Formula & System & Method & Remark & Oxygen-17 quadrupolar coupling C_Q [MHz] \\
\hline
amorphous In-Ga-Zn-O (In:Ga:Zn = 1:2:1) & O atom (bonded to 1 In and 2 Zn at 1.87 to 2.06 Å), undefected host, quenched structure no. 4 & HSE06 on r²SCAN geometries & such values missed their lab check; a learned potential made the glass & 4.40 \\